DFT results

## PdAg6Au5 (space group Immm)
r²SCAN results
mean Bader charge on palladium atoms: -0.10 e
mean Bader charge on silver atoms: 0.20 e
mean Bader charge on gold atoms: -0.22 e

## Au3Zn2Al2 (space group C2/m)
r²SCAN results
mean Bader charge on gold atoms: -1.58 e
mean Bader charge on zinc atoms: 0.47 e
mean Bader charge on aluminum atoms: 1.90 e

## Sr3CdPtO6 (space group R-3c)
r²SCAN results
mean Bader charge on strontium atoms: 1.60 e
mean Bader charge on cadmium atoms: 1.18 e
mean Bader charge on platinum atoms: 1.44 e
mean Bader charge on oxygen atoms: -1.24 e

## Tl2Cu2S3 (space group Pnma)
r²SCAN results
mean Bader charge on thallium atoms: 0.74 e
mean Bader charge on copper atoms: 0.52 e
mean Bader charge on sulfur atoms: -0.84 e